a single nitrogen vacancy near the interface of fully strained Al0.25Ga0.75N on (0001)-oriented GaN (6.2 Å into the GaN from interface 2, the N face, (000-1), of GaN against Al0.25Ga0.75N, total charge +2, reaction: H in the N vacancy → the vacancy + H on a nearby anion) was studied in HSE06 + transition-state theory with a kT/h prefactor (remark: one path at one site in one model; not checked against measurements), where its order of magnitude, log10(k/s⁻¹), of the forward rate with zero-point vibrational energy correction at 125 °C equals -17.6 and its order of magnitude, log10(k/s⁻¹), of the forward rate with zero-point vibrational energy correction at 400 °C equals -4.9.

Within HISS + transition-state theory with a kT/h prefactor, a regular O atom near the interface of SiO2 on Si0.5Ge0.5(001) strained to Si (0.3 Å into the Si0.5Ge0.5 from interface 1, total charge +1, reaction: H in a bond of the channel → H on the interface's O) (remark: one path at one site in one model; more than one step, with one saddle converged; not checked against measurements) is found to have an order of magnitude, log10(k/s⁻¹), of the forward rate with zero-point vibrational energy correction at 125 °C of -9.4, an order of magnitude, log10(k/s⁻¹), of the forward rate with zero-point vibrational energy correction at 400 °C of 0.0, a log10 of the ZPE-corrected reverse rate constant in s⁻¹ at 125 °C of -5.5 and a log10 of the ZPE-corrected reverse rate constant in s⁻¹ at 400 °C of 2.3.

a Ge2O≡Si• center near the interface of HfO2/SiO2 with Si0.75Ge0.25(001) coherently strained to Si (0.4 Å into the Si0.75Ge0.25 from interface 4, the lower (001) face of Si0.75Ge0.25 against SiO2, total charge +1, reaction: Si-H → H in one of that atom's back bonds) was studied in HISS + transition-state theory with a kT/h prefactor (remark: one path at one site in one model; a carrier stays in the bands, so the reacting atoms have another charge; the same calculation in HSE06 missed its lab check), where its order of magnitude, log10(k/s⁻¹), of the forward rate with zero-point vibrational energy correction at 125 °C equals -14.0 and its order of magnitude, log10(k/s⁻¹), of the forward rate with zero-point vibrational energy correction at 400 °C equals -2.7.

a C3≡Si• dangling bond near the SiO2/4H-SiC(11-20) interface (0.8 Å into the 4H-SiC from interface 1, total charge +1, reaction: Si-H + H on an anion → bare Si + H2) was studied in r2SCAN + transition-state theory with a kT/h prefactor (remark: one path at one site in one model; the H2 is bound to the site; the same calculation in HSE06 missed its lab check), where its order of magnitude, log10(k/s⁻¹), of the forward rate with zero-point vibrational energy correction at 125 °C equals 4.2 and its order of magnitude, log10(k/s⁻¹), of the forward rate with zero-point vibrational energy correction at 400 °C equals 8.0.

an O vacancy near the interface of orthorhombic Hf0.5Zr0.5O2(100) on amorphous SiO2 (0.6 Å into the amorphous SiO2 from interface 1, total charge +2, reaction: H in the O vacancy + H on a nearby anion → the vacancy + H2) was studied in HISS + transition-state theory with a kT/h prefactor (remark: one path at one site in one model; more than one step, with one saddle converged; not checked against measurements), where its order of magnitude, log10(k/s⁻¹), of the forward rate with zero-point vibrational energy correction at 125 °C equals -14.4 and its order of magnitude, log10(k/s⁻¹), of the forward rate with zero-point vibrational energy correction at 400 °C equals -3.0.

A Si dangling bond (backed by three Si, a model of the Pb1 centre) near the interface of SiO2 on Si(001) (model 2) (1.1 Å into the Si from interface 2, total charge 0, reaction: Si• + HF → Si-F + H) was studied in HISS + transition-state theory with a kT/h prefactor (remark: one path at one site in one model; the released atom ends up bonded, not free; an end point may not be fully relaxed; not checked against measurements), where its order of magnitude, log10(k/s⁻¹), of the forward rate with zero-point vibrational energy correction at 125 °C equals -3.4 and its order of magnitude, log10(k/s⁻¹), of the forward rate with zero-point vibrational energy correction at 400 °C equals 3.5.

a Ge dangling bond (backed by two Ge and one O) near the interface of Al2O3 on Ge(001) (0.3 Å into the Ge from interface 2, the lower (001) face of Ge against Al2O3, total charge 0, reaction: Ge-H → H in one of that atom's back bonds) was studied in HISS + transition-state theory with a kT/h prefactor (remark: one path at one site in one model; the bonds that change differ from those named; not checked against measurements), where its order of magnitude, log10(k/s⁻¹), of the forward rate with zero-point vibrational energy correction at 125 °C equals -3.2 and its order of magnitude, log10(k/s⁻¹), of the forward rate with zero-point vibrational energy correction at 400 °C equals 3.6.

Si dangling bond back-bonded to two Si and one O near the HfO2/Si(001) interface (0.4 Å into the Si from interface 1, the upper (001) face of Si against HfO2, total charge -1, reaction: Si-H → H in one of that atom's back bonds) was studied in r2SCAN + transition-state theory with a kT/h prefactor (remark: one path at one site in one model; a carrier stays in the bands, so the reacting atoms have another charge; the same calculation in HSE06 missed its lab check), where its order of magnitude, log10(k/s⁻¹), of the forward rate with zero-point vibrational energy correction at 125 °C equals -9.7 and its order of magnitude, log10(k/s⁻¹), of the forward rate with zero-point vibrational energy correction at 400 °C equals -0.2.

Within HSE06 + transition-state theory with a kT/h prefactor, a Ge dangling bond (backed by three Si) near the interface of SiO2 on relaxed Si0.75Ge0.25(001) (0.5 Å into the Si0.75Ge0.25 from interface 2, total charge 0, reaction: Ge• + HF → Ge-F + H) (remark: one path at one site in one model; not checked against measurements) is found to have an order of magnitude, log10(k/s⁻¹), of the forward rate with zero-point vibrational energy correction at 125 °C of -10.5, an order of magnitude, log10(k/s⁻¹), of the forward rate with zero-point vibrational energy correction at 400 °C of -0.7, a log10 of the ZPE-corrected reverse rate constant in s⁻¹ at 125 °C of 7.1 and a log10 of the ZPE-corrected reverse rate constant in s⁻¹ at 400 °C of 9.7.

an O vacancy near the interface of SiO2 on the polar faces of Al0.25Ga0.75N (1.1 Å into the amorphous SiO2 from interface 2, the N face, (000-1), of Al0.25Ga0.75N against SiO2, total charge 0, reaction: Si-Si + H2 → Si-H + H-Si) was studied in r2SCAN+rVV10 + transition-state theory with a kT/h prefactor (remark: one path at one site in one model; not checked against measurements), where its order of magnitude, log10(k/s⁻¹), of the forward rate with zero-point vibrational energy correction at 125 °C equals -18.3, its order of magnitude, log10(k/s⁻¹), of the forward rate with zero-point vibrational energy correction at 400 °C equals -5.3, its log10 of the ZPE-corrected reverse rate constant in s⁻¹ at 125 °C equals -7.8 and its log10 of the ZPE-corrected reverse rate constant in s⁻¹ at 400 °C equals 0.9.

Within HSE06 + transition-state theory with a kT/h prefactor, an O vacancy near where Al2O3 meets the cation-terminated (001) face of In0.5Ga0.5As (1.0 Å into the amorphous Al2O3 from interface 1, the upper cation-terminated (001) face of In0.5Ga0.5As against Al2O3, total charge +2, reaction: H in the O vacancy + H on a nearby anion → the vacancy + H2) (remark: one path at one site in one model; not checked against measurements) is found to have an order of magnitude, log10(k/s⁻¹), of the forward rate with zero-point vibrational energy correction at 125 °C of 5.1, an order of magnitude, log10(k/s⁻¹), of the forward rate with zero-point vibrational energy correction at 400 °C of 8.5, a log10 of the ZPE-corrected reverse rate constant in s⁻¹ at 125 °C of 9.2 and a log10 of the ZPE-corrected reverse rate constant in s⁻¹ at 400 °C of 10.9.

Within RPBE + transition-state theory with a kT/h prefactor, a Si dangling bond (backed by one Ge, one O and one Si) near the interface of HfO2/SiO2 on Si0.5Ge0.5(001) strained to Si (0.7 Å into the Si0.5Ge0.5 from interface 1, the upper (001) face of Si0.5Ge0.5 against SiO2, total charge 0, reaction: among the atoms of Si• + H2S, a step that breaks Ge-Si, Hf-S and S-H and forms Si-H and Si-S) (remark: one path at one site in one model; a more direct path may be much lower; not checked against measurements) is found to have an order of magnitude, log10(k/s⁻¹), of the forward rate with zero-point vibrational energy correction at 125 °C of -12.0, an order of magnitude, log10(k/s⁻¹), of the forward rate with zero-point vibrational energy correction at 400 °C of -1.6, a log10 of the ZPE-corrected reverse rate constant in s⁻¹ at 125 °C of -13.0 and a log10 of the ZPE-corrected reverse rate constant in s⁻¹ at 400 °C of -2.2.

Within HISS + transition-state theory with a kT/h prefactor, a Ge dangling bond (backed by two O and one Ge) near the interface of GeO2 on Ge(001) (model 2) (1.1 Å into the amorphous GeO2 from interface 1, total charge 0, reaction: Ge-H + H′2 → Ge-H′ + HH′) (remark: one path at one site in one model; not checked against measurements) is found to have an order of magnitude, log10(k/s⁻¹), of the forward rate with zero-point vibrational energy correction at 125 °C of -24.3, an order of magnitude, log10(k/s⁻¹), of the forward rate with zero-point vibrational energy correction at 400 °C of -8.9, a log10 of the ZPE-corrected reverse rate constant in s⁻¹ at 125 °C of -18.2 and a log10 of the ZPE-corrected reverse rate constant in s⁻¹ at 400 °C of -5.2.

a C dangling bond (backed by three C) near the interface of SiO2 on diamond(111) (0.7 Å into the diamond from interface 1, total charge 0, reaction: C• + HF → C-F + H) was studied in r2SCAN+rVV10 + transition-state theory with a kT/h prefactor (remark: one path at one site in one model; not checked against measurements), where its order of magnitude, log10(k/s⁻¹), of the forward rate with zero-point vibrational energy correction at 125 °C equals -21.4, its order of magnitude, log10(k/s⁻¹), of the forward rate with zero-point vibrational energy correction at 400 °C equals -7.2, its log10 of the ZPE-corrected reverse rate constant in s⁻¹ at 125 °C equals 2.5 and its log10 of the ZPE-corrected reverse rate constant in s⁻¹ at 400 °C equals 7.0.

Within HISS + transition-state theory with a kT/h prefactor, an O vacancy near the interface of HfO2 on GaN(0001) (4.8 Å into the amorphous HfO2 from interface 1, the Ga face, (0001), of GaN against HfO2, total charge +1, reaction: H in the O vacancy → the vacancy + H on a nearby anion) (remark: one path at one site in one model; a higher saddle may be missing; not checked against measurements) is found to have an order of magnitude, log10(k/s⁻¹), of the forward rate with zero-point vibrational energy correction at 125 °C of -21.2, an order of magnitude, log10(k/s⁻¹), of the forward rate with zero-point vibrational energy correction at 400 °C of -7.0, a log10 of the ZPE-corrected reverse rate constant in s⁻¹ at 125 °C of 7.4 and a log10 of the ZPE-corrected reverse rate constant in s⁻¹ at 400 °C of 9.9.